When C dopant at an Si lattice site, 1/2⟨110⟩{001} Lomer edge dislocation, in cubic Si [Fd-3m] (Burgers vector 1/2⟨110⟩, line along ⟨110⟩, glide plane (001), core structure: 5/7 ring, one defect per 15.4 Å of line) is calculated with dielectric-dependent r2SCAN hybrid on r2SCAN geometries (remark: the same calculation in r2SCAN missed its lab check; the crystal between the cell's cores is strongly sheared), the binding energy to the dislocation in charge state 0 (positive = attractive) is 1.91 eV.
When He interstitial at the 1/2⟨111⟩ 71° mixed dislocation in cubic Mo [Im-3m] (Burgers vector 1/2⟨111⟩, line along ⟨111⟩, glide plane (110), one defect per 8.1 Å of line) is calculated with DFT (PBEsol) (remark: the same calculation in r2SCAN missed its lab check in other metals), the segregation energy to the dislocation, sign chosen so that positive means attraction is 2.18 eV.